First-principles data

Compound	System	Functional	Remark	Activation barrier (from the adsorbed state) [eV]	Transition-state energy (relative to the separated reactants) [eV]	Reverse barrier [eV]	Overall barrier (largest rise from any state to a later one) [eV]
α-quartz SiO2(0001) at a coverage of 9.7 F nm⁻²	etch step (*O)2SiF2 + CF2(g) → (*O)SiF2-CF2-*O (CF2 inserting into the Si-O back bond), periodic slab with a lateral area of 1.44 nm²	HSE06-D3(BJ)//r²SCAN+rVV10 with a CCSD(T) cluster correction	r2SCAN+rVV10 missed its lab check on barriers	1.15	0.98	1.22	1.15